{"formula": "CuAg₂InP₂O₈", "sg": "C2/m, No. 12", "xc": "DFT (r2SCAN)", "remark": "doubtful: the cell and its end members may not have kept one structure", "energy of mixing from Ag3InP2O8 and Cu3InP2O8 in the C2/m structure [meV/atom]": -28.76}